Within DD-RSH-CAM, the point defect Au_Hf in triclinic HfZrO₄ [P1̄] (ordered phase of the alloy) is found to have a most positive stable charge state of 1 e and a lowest value of q among the stable charge states of -3 e.
Within r²SCAN with HSE06 band edges, Ta on Y's site in YAG (Y3Al5O12) [Ia-3d] is found to have a most positive stable charge state of 2 e.
Within r²SCAN+rVV10 with HSE06 band edges, the point defect Hᵢ in 2H-WS₂ (remark: not checked against measurements) is found to have a most positive stable charge state of 1 e and a lowest value of q among the stable charge states of -1 e.
The point defect Niᵢ in tetragonal perovskite BaTiO₃ was studied in DD-RSH-CAM (remark: the perfect host is probably unstable at 0 K; a lower state may be missing; a further charge may be stable; a charge may not be stable; this method missed its lab check), where its most positive stable charge state equals 4 e.
The point defect H_O in monoclinic HfO₂ (Wyckoff position 4e, coordinated by 3 Hf and 1 O at an average distance of 2.19 Å) was studied in DD-RSH-CAM (remark: this method missed its lab check), where its most positive stable charge state equals 1 e and its lowest value of q among the stable charge states equals -1 e.
The point defect Feᵢ in monoclinic ZrO₂ [P2₁/c] was studied in HSE06 (remark: a lower state may be missing; this method missed its lab check), where its most positive stable charge state equals 4 e and its lowest value of q among the stable charge states equals -1 e.
The point defect La_Sn in rutile SnO₂ [P4₂/mnm] was studied in r²SCAN with HSE06 band edges (remark: a further charge may be stable; this method missed its lab check), where its most positive stable charge state equals 0.00 e and its lowest value of q among the stable charge states equals -1 e.
Within HSE06, the point defect Se_O in anatase TiO₂ [I4₁/amd] (remark: a further charge may be stable) is found to have a most positive stable charge state of 6 e and a lowest value of q among the stable charge states of 0.00 e.
Within HSE06, the point defect Ptᵢ in hexagonal La₂O₃ [P3̄m1] (remark: a further charge may be stable; a lower state may be missing; this method missed its lab check) is found to have a most positive stable charge state of 4 e and a lowest value of q among the stable charge states of 0.00 e.
Within HSE06, interstitial Zn in wurtzite InN [P63mc] (remark: a further charge may be stable; a lower state may be missing; this method missed its lab check) is found to have a most positive stable charge state of 2 e and a lowest value of q among the stable charge states of 0.00 e.
Within DD-RSH-CAM, Na on In's site in In3AlAs4 [P-43m] (an ordered alloy) (remark: a charge may not be stable; a further charge may be stable) is found to have a most positive stable charge state of 2 e.
The point defect Cᵢ in alpha-As₂Se₃ was studied in r²SCAN+rVV10 with HSE06 band edges (remark: a lower state may be missing; a further charge may be stable), where its most positive stable charge state equals 2 e and its lowest value of q among the stable charge states equals -2 e.